Simulation summary

Hf3Zr7Ga3Sb3 (P-62m), neutral Zr-on-Hf antisite, 32-atom cell
functional: HSE
density of states within about 0.4 eV of the Fermi energy: 0.431 states/eV per atom